Computed values

CF2Sc2 [P-3m1] by rVV10 (remark: doubtful) → harmonic mean of the directional hole effective masses 1.079 mₑ
HfIn2N4Zn [Pm] by DFT-PBEsol (remark: without LO-TO splitting) → maximum zone-center phonon frequency (no LO-TO splitting) 666 1/cm
ClKO3 phase II [R3m] by DFT (r2SCAN) → minimum optical phonon frequency ω_min at the Γ point (imaginary modes negative) 104.4 1/cm
Ga4InN5 [R3m] by DFT (r2SCAN) → atomic volume 12.2 A^3/atom
BaCaF2 [R-3m], -0.8% uniaxial strain along [11-20] by DFT-PBEsol (remark: without LO-TO splitting) → maximum zone-center phonon frequency (no LO-TO splitting) 310 1/cm
MoRuVW [F-43m] by DFT (r2SCAN) → atomic volume 14.6 A^3/atom
As2LiTi6 [P-62m] by hybrid DFT (HSE06) → computed band gap 0.00 eV
CuHfPd [P4/nmm] by hybrid DFT (HSE06) → minimum optical phonon frequency ω_min at the Γ point (imaginary modes negative) 75.37 1/cm